cubic Ir (iridium) (Fm3̄m, No. 225), interstitial O atom (Oᵢ), H₂O and H₂ partial pressures of 1 bar each, compound formation neglected / RPBE on rescaled r2SCAN geometries (remark: the same calculation in r2SCAN missed its lab check on heats of solution) / log10 of the equilibrium concentration of dissolved O in atoms per host atom at 100 °C: -67.1 / log10 of the equilibrium concentration of dissolved O in atoms per host atom at 400 °C: -38.2 / log10 of the equilibrium concentration of dissolved O in atoms per host atom at 800 °C: -24.7
monoclinic ordered Ga₀.₁₂₅Al₀.₈₇₅N (Cm, No. 8), Mg substitutional on Al (Mg(Al)), ordered compound, not a random alloy, Wyckoff site 2a, 4 × N at d_avg = 1.90 Å, Δμ_i = 0 for every element i (relative to the pure element) / HSE06 (remark: not checked against measurements) / formation energy (E_F = E_g/2): 1.93 eV / q minimizing the formation energy E_f(q) at E_F = E_g/2 above the VBM: -1 e / energy of formation for net charge 0 with the electron chemical potential at the VBM: 3.93 eV / energy of formation for net charge -1 with the electron chemical potential at the VBM: 4.54 eV
gaseous TaH, name: tantalum monohydride / ωB97M-V//ωB97X-D3(BJ) (remark: a ground state's spin is unsure) / energy change of the cation on relaxation from the neutral geometry: 0.00 eV / energy change on structural relaxation of the anion after vertical electron attachment: -0.03 eV
gas-phase reaction P(NMe2)3 → P(NMe2)2 + NMe2 / PBE0-D3(BJ) / P-N bond length to the leaving ligand in the reactant: 1.734 angstrom / summed Wiberg-Mayer bond order to the departing ligand: 0.83 / relaxed bond stiffness (inverse compliance) of the bond being cleaved: 336 N/m / Bader charge of the leaving ligand in the reactant: -0.68 e / ΔE_elec for dissociation into unrelaxed fragments: 320 kJ mol⁻¹
CoSi2 (Fm-3m), Au migration by the vacancy mechanism, on Si's site, paired with a vacancy of Si / r²SCAN / Bader charge on Au in the most stable configuration: -0.94 e / Au magnetic moment in the lowest-energy configuration: 0.0 Bohr magnetons / relaxation volume in the lowest-energy state: -2.7 Å^3 / shortest Au-Si distance in the lowest-energy state: 2.46 angstrom / shortest Au-Co distance in the lowest-energy state: 2.53 angstrom
reaction SiH3SiH2SiH2* → SiH3SiH2* + SiH2* on Si/Ti-terminated C54-TiSi2(131) (axes a < b < c) / harmonic transition-state theory on RPBE//rev-vdW-DF2 (remark: a bond is so stretched that an adsorbate may be little more than its pieces; the barrier may be too low, as DFT didn't follow the whole path) / base-10 logarithm of the forward reaction rate constant in s⁻¹ at 200 °C: 6.2 / base-10 logarithm of the forward reaction rate constant in s⁻¹ at 300 °C: 7.5 / base-10 logarithm of the forward reaction rate constant in s⁻¹ at 400 °C: 8.4
1L-WSe₂/1L-MoSe₂/1L-WSe₂ (AbA CaC AcA from the bottom), atomic planes listed from the bottom, A/B/C for anions, layers strained to share one in-plane unit cell / HSE06 on r2SCAN+rVV10 geometries (remark: not checked against measurements) / E_v(Γ) vs. top-surface vacuum level: -5.384 eV / layer-projected weight of the valence band maximum (VBM) on layer 1 from the bottom: 31 % / layer-projected weight of the valence band maximum (VBM) on layer 2 from the bottom: 49 % / layer-projected weight of the valence band maximum (VBM) on layer 3 from the bottom: 20 % / vacuum-aligned CBM at K (top-side vacuum reference): -3.786 eV / fraction of the CBM probability density in layer 1 from the bottom: 0.00 %
Ru (P63/mmc), Sc on Ru's site at the coherent twin boundary on (10-12) / RPBE on r2SCAN geometries (remark: not checked against measurements; the reference site may not be converged) / ΔE_seg (smaller-volume site in the fault plane, negative = segregation favored): 0.113 eV / segregation energy at the lowest-energy site near the fault (negative = bound): -0.807 eV
gaseous IrO2(OH)⁺, doublet, cation of: hydroxodioxoiridium / ωB97X-D3(BJ) / ZPE: 0.510 eV / lowest harmonic frequency: 144 cm⁻¹ / highest normal-mode frequency (harmonic): 3700 cm⁻¹
N2H4 adsorbed on bare α-Al2O3(0001), coverage 0.73 per nm², intact / r2SCAN+rVV10 / adsorbate net charge from Bader analysis: 0.03 e / adsorption-induced vacuum level shift: -0.37 eV
gas-phase dissociation W(O)Me⁺ → WO⁺ + CH3 / ωB97M-V//ωB97X-D3(BJ) (remark: not checked against measurements) / fragmentation energy at 0 K: 3.17 eV
clean TiN(100) surface, bis(tert-butylimido)bis(dimethylamido)molybdenum adsorbed on a full inhibitor layer of butanal (bound by butanal → C4H7O* + ½ H2; 5.6 per nm²), less one molecule per cell,, A = 1.78 nm² per cell / transition-state theory on r2SCAN+rVV10 (remark: not checked against measurements; with estimated vibrations) / E_a(molecular desorption, 250 °C) in the Arrhenius rate law: 0.72 eV / log10 of the prefactor of molecular desorption in s⁻¹ at 250 °C: 19.7 / 150 °C rate constant for desorption as the intact molecule, as log10(k/s⁻¹): 11.1 / 250 °C rate constant for desorption as the intact molecule, as log10(k/s⁻¹): 12.8
unsupported 12-cation-layer (001) slab cleaved from ferroelectric o-ZrO₂ (Pca21), c-axis polarization, per 27 Å² cell: 1 extra OH⁻ on the positive side, 1 extra H⁺ on the negative side / r2SCAN+rVV10 (remark: not checked against measurements) / average metal–oxygen bond distance for O bonded to 2 cations at the positively poled surface: 2.00 angstrom / mean Bader charge of 2-coordinate oxygen at the positively polarised face: -1.29 e / average metal–oxygen bond distance for O bonded to 4 cations at the positively poled surface: 2.22 angstrom / mean Bader charge of 4-coordinate oxygen at the positively polarised face: -1.37 e / mean metal–OH distance for OH bonded to 2 metal atoms at the positive polar face: 2.25 angstrom / average Bader charge of OH coordinated to 2 cations on the positively polarized surface: -0.71 e
electron-impact dissociative attachment of TiOCl gas forming TiCl and O⁻ / B2GP-PLYP-D3(BJ)//ωB97X-D3(BJ) (remark: not checked against measurements) / thermochemical threshold at 0 K: 5.78 eV
NH₂/OH/NH-terminated a-Si₂N₂O (1.7, 3.4 and 3.4 groups/nm², respectively), etch step (*NH)(*O)SiF2 + HCl(g) → (*O)SiClF2···*NH2 (HCl adding across the Si-N back bond; once the site has reacted with 1 HF), 1.18 nm² cell, at the silicon atom that initially has bonds of 1.58 and 1.60 Å to fluorine, 1.62 Å to oxygen and 1.68 Å to nitrogen / transition-state theory on r2SCAN+rVV10 (remark: this method missed its lab check on barriers; a higher saddle may lie on the way; a lower path may exist; its edge-sharing tetrahedra may be unusually reactive; one patch of a glass that a learned potential made; one site of one small amorphous model; other bonds change too; the saddle covers only a later part of the step; the surface is metastable, as it has a lower form) / base-10 logarithm of the reaction rate in s⁻¹ per unoccupied site, starting from the gaseous reactant at 1 Torr and 25 °C: 2.0 / base-10 logarithm of the reaction rate in s⁻¹ per unoccupied site, starting from the gaseous reactant at 1 Torr and 250 °C: 2.0 / base-10 logarithm of the reaction rate in s⁻¹ per unoccupied site, starting from the gaseous reactant at 1 Torr and 600 °C: 2.0 / lg(k/s⁻¹) for surmounting the energy barrier from the path's initial geometry at 25 °C: 0.7 / lg(k/s⁻¹) for surmounting the energy barrier from the path's initial geometry at 250 °C: 5.7 / lg(k/s⁻¹) for surmounting the energy barrier from the path's initial geometry at 600 °C: 8.3
monoclinic InGaZnO₄ (indium gallium zinc oxide) (P2/m, No. 10), interstitial F atom (Fᵢ), cation-ordered phase, lowest-total-energy configuration at each defect charge / DD-r2SCAN (remark: not checked against measurements) / relaxation volume in charge state 0: 9.9 Å^3
(100) germanium with a 2×1 dimer reconstruction and every dimer atom singly H-terminated, etch step (*Ge)2(*GeH)GeH + H2O(g) + H2O(g) → (*Ge)(*GeH)GeH(OH) + *GeH + H2O(g) (H2O breaking the Ge-Ge back bond, with a second H2O as the proton's relay), simulation cell of 1.28 nm² / rev-vdW-DF2//r2SCAN+rVV10 (remark: r2SCAN+rVV10 missed its lab check on barriers) / energy barrier from the adsorbed reactants to the transition state: 1.77 eV / TS energy relative to isolated reactants: 1.18 eV / energy barrier for the back reaction from the adsorbed product complex: 0.83 eV / maximum energy increase from any state to any later state along the reaction path, counting desorption: 1.77 eV
Mo(110)-(2×1)-O (0.5 ML, threefold hollow sites) after adsorption of 3.6 F atoms/nm², reaction 1/2 F2(g) → F(surface), surface area of 1.12 nm² per cell / RPBE//r2SCAN+rVV10 (remark: r2SCAN+rVV10 missed its lab check) / avg. reaction energy, zero to current coverage: -3.35 eV
Lu-doped wurtzite AlN with Lu on 33.3% of cation sites, film orientation (0001), +3% biaxial strain, Al₃₂Lu₁₆N₄₈ simulation cell, one quasi-random structure / r2SCAN+rVV10 / CN_eff(Al): 3.9 / mean bond distance of Al to its bonded neighbours: 1.938 angstrom / CN_eff(Lu): 4.2 / mean bond distance of Lu to its bonded neighbours: 2.201 angstrom / CN_eff(N): 3.6 / mean bond distance of N to its bonded neighbours: 1.988 angstrom
cubic RuAl (ruthenium monoaluminide) (Pm3̄m, No. 221), free-standing 1.12 nm thick (111) film, 13 atomic planes, both outermost planes Al, [12̄1] transport at 300 K / PBEsol + non-self-consistent spin-orbit coupling on rescaled r2SCAN geometries (remark: not checked against measurements) / width-normalized ballistic conductance at ΔE_F = -0.2 eV: 11.7 G₀/nm / width-normalized ballistic conductance at ΔE_F = -0.1 eV: 10.3 G₀/nm / width-normalized ballistic conductance at ΔE_F = +0.1 eV: 8.85 G₀/nm / width-normalized ballistic conductance at ΔE_F = +0.2 eV: 7.51 G₀/nm
gas-phase dissociative ionization e⁻ + GaCl(OiPr) → GaCl + OiPr⁺ (rearranged) + 2 e⁻ / r2SCAN-D4//ωB97X-D3(BJ) (remark: not checked against measurements) / thermochemical threshold at 0 K: 7.30 eV
aqueous half-reaction [MoO2F3(H2O)]⁻ + H⁺ + e⁻ ⇌ [MoOF3(OH)(H2O)]⁻ / LC-ωPBE-D3(BJ)/SMD//B3LYP-D4 with no outer waters (remark: the same calculation in ωB97M-V/SMD missed its lab check; the method's mean absolute error on like measurements is 0.44 V) / standard reduction potential vs. SHE: 0.43 V
the gas-phase dissociative electron attachment e⁻ + ReO3H → ReO2H + O⁻ / B2GP-PLYP-D3(BJ)//ωB97X-D3(BJ) (remark: not checked against measurements; a ground state's spin is unsure) / thermochemical threshold at 0 K: 5.58 eV
180° DW parallel to (101̄0) in R3c LiTaO₃, X domain wall under a biaxial strain of -3% normal to the polar axis / r2SCAN+rVV10 (remark: not checked against measurements) / domain-to-domain polarization change, ΔP: 138.2 μC/cm² / domain-wall expansion (wall-normal): 2 pm / largest Bloch-like polar displacement in the wall: 0.000 Å
cubic zinc-blende AlN with 50% of the cations substituted by In, 0 GPa, Al₂₄In₂₄N₄₈ quasirandom supercell, single configuration / HSE06 on r2SCAN+rVV10 geometries (remark: this method missed its lab check) / calculated band gap (counting any defect levels): 2.29 eV
cubic Al₃Sc (scandium trialuminide) (Pm3̄m, No. 221), In substitutional on Sc (In(Sc)) / LAK + defect scattering theory (remark: not checked against measurements) / dilute-limit defect resistivity per at.%: 16.0 μΩ cm per at.%
stack of hcp titanium (0001) topped by hcp ruthenium (0001), min. energy of 3 small samples, bottom → top, 13:16 in-plane cells, strain ε_max = 1.1%, twist θ = 14° between close-packed rows, ~25 at.% randomly swapped between the two interface planes / r2SCAN + Landauer transport (remark: this method missed its lab check on sharp joins of pure metals; the mixing is imposed, and needn't be stable; may not be converged) / Sharvin-corrected specific resistance: 1.89 fΩ m² / mean electron reflectivity seen from the lower Ti: 48.9 % / average probability that an electron coming from the upper Ru is reflected: 80.0 % / Landauer conductance per unit area: 0.3400 ×10¹⁵ S/m²
solid Co(C8H12)(C7H7O) (C8H12 has SMILES CC1=C(C)C(C)=C1C, C7H7O has SMILES CC([O-])=C1C=CC=C1), molecular crystal, space group P-1, 2 formula units per primitive cell / r2SCAN-D4//rev-vdW-DF2 (remark: the same calculation in rev-vdW-DF2 missed its lab check on differences between like compounds) / magnitude of the static lattice energy (vibrations neglected): 100.6 kJ mol⁻¹ / sublimation enthalpy at 298 K, estimated as the static lattice energy magnitude minus 2RT: 95.7 kJ mol⁻¹ / ΔE_disp (D4 part of the static sublimation energy): 59.5 kJ mol⁻¹
tetragonal K1 P2 Rh2 (I4/mmm, No. 139), geometry optimized at the r²SCAN level / HSE06 / ballistic-limit conductance per cross-sectional area, current crossing the (001) plane: 0.0730 ×10¹⁵ S/m² / ballistic-limit conductance per cross-sectional area, current crossing the (100) plane: 0.379 ×10¹⁵ S/m² / ballistic-limit conductance per cross-sectional area, current crossing the (110) plane: 0.363 ×10¹⁵ S/m² / ballistic-limit conductance per cross-sectional area, current crossing the (101) plane: 0.363 ×10¹⁵ S/m² / ballistic-limit conductance per cross-sectional area, current crossing the (111) plane: 0.356 ×10¹⁵ S/m²
one K atom on a free-standing 1H-WS₂ sheet with a WS3 vacancy complex cut from the top side, three S neighbours of the missing W being absent / RPBE on r2SCAN+rVV10 geometries (remark: the same calculation in r2SCAN+rVV10 missed its lab check) / E_ads at the most favorable site, referenced to the isolated atom, positive for binding: 2.26 eV / transition-state energy relative to the isolated atom, for passage through the sheet: 1.23 eV / most favorable site energy, adatom on the perfect sheet as reference: -1.51 eV / energy change from an adatom on the pristine sheet to the transition state for crossing the sheet: 1.98 eV
β-phase Si₃N₄ (101̄0) surface functionalized with NH₂ at 4.5 groups/nm² and NH at 4.5 groups/nm², etch step (*N)3Si(NH2) + HF(g) → (*N)2SiF(NH2) + *NH (HF breaking the Si-N back bond, with a neighbouring group of the surface as the proton's relay), simulation cell of 1.32 nm² / r2SCAN+rVV10 (remark: this method missed its lab check on barriers) / energy barrier from the adsorbed reactants to the transition state: 1.91 eV / TS energy relative to isolated reactants: 1.01 eV / E_a (reverse): 1.50 eV
amorphous phase of In-Ga-Zn-O with 1:3:2 cation stoichiometry, O atom (bonded to 1 In and 2 Ga at 1.81 to 2.31 Å), quenched sample no. 4, free of defects / LAK on r2SCAN geometries (remark: such values missed their lab check; a learned potential made the glass; the sign means little, as η is near 1) / ¹⁷O quadrupolar coupling constant C_Q: -4.74 MHz